## W3TeSe5 [P-62m, No. 189]
r²SCAN with spin-orbit coupling results
share of Rashba's pattern in the conduction edge's spins in r2SCAN: 0.00 %
valley splitting of the valence edge in r2SCAN: 0.000 meV

## CsLi4AlAs2S [Ibam, No. 72]
r²SCAN with spin-orbit coupling results
share of Rashba's pattern in the conduction edge's spins in r2SCAN: 0.00 %
valley splitting of the valence edge in r2SCAN: 0.000 meV